DFT results

Task: estimate the DFT-PBEsol result for Nb4N3 [Cmmm].
Answer: Debye temperature from elastic wave velocities 590.4 K

Task: estimate the r2SCAN+D3(BJ) result for SrZn2O3 [Immm] (remark: doubtful: it includes the strain energy of another functional's geometry).
Answer: ΔHf -2.13 eV atom⁻¹

Q: What does PET-OMat-S (machine-learned potential) give for Ga2Al3PBi4 [R3m]?
A: The GH is 22.92 GPa, the Hill-averaged Young's modulus is 57.98 GPa, the stiffness matrix element C11 is 74.19 GPa, the stiffness matrix element C12 is 26.53 GPa, the stiffness matrix element C13 is 21.36 GPa and the stiffness matrix element C33 is 83.38 GPa.

Q: What does HISS give for copper zinc tin selenide (Cu2ZnSnSe4) [I-42m] (biaxial ε∥ = -2%, (110) plane)?
A: The theoretical band-gap energy is 1.15 eV.
Measurements on unstrained Cu2ZnSnSe4 (I-4) find a band gap of 1.04 eV.

Task: estimate the vdW-DF3-opt1 result for Ba2LaPdO6 [Fm-3m].
Answer: theoretical band-gap energy 0.00 eV

Q: What does HSE12s give for InAl2 [R-3m]?
A: The N(E) within ~0.2 eV of EF is 0.321 states/eV per atom, the GH is 10.80 GPa, the Hill-averaged Young's modulus is 30.03 GPa, the stiffness matrix element C11 is 68.42 GPa, the stiffness matrix element C12 is 42.38 GPa and the stiffness matrix element C13 is 31.04 GPa.

Q: What does DFT-r2SCAN give for LaSi5 [Immm]?
A: The mass density is 4.133 g cm⁻³, the mean nearest-neighbour distance is 2.555 Å, the unit-cell parameter a is 3.738 Å, the b is 6.283 Å, the lattice parameter c is 9.558 Å and the mean interatomic distance between silicon and its 3 nearest neighbouring atoms is 2.499 Å.

Q: What does PET-OMat-S (machine-learned potential) give for Sc3Pd2Zn [P4/mmm]?
A: The compression modulus is 95 GPa.